With HSE06+D3, we obtain for MgIn2Se4 in R-3m a theoretical energy band gap of 1.39 eV.